Nb14RhGa (space group Cmmm) by DFT-r2SCAN → calculated electronic band gap 0.0 eV
RbBeScTe3 (space group Cmcm) by DFT-HSE06 → calculated electronic band gap 1.6 eV
Ba3Br2F4 (space group I4/mmm) by DFT-HSE06 → calculated electronic band gap 6.2 eV
CaNiO3 (space group P63mc) by r²SCAN+U → calculated electronic band gap 1.7 eV
KCeSe4 (space group P4/nbm) by DFT-HSE06 → calculated electronic band gap 1.6 eV; vs experimental value: band gap = 1.59 eV
Fe6Rh3N (space group R-3m) by DFT-r2SCAN → calculated electronic band gap 0.0 eV
ordered inverse spinel dizinc stannate (space group P4122) by GW (G₀W₀@r²SCAN) → calculated electronic band gap 3.7 eV
TiVO4 (space group C2) by DFT-HSE06 → calculated electronic band gap 2.0 eV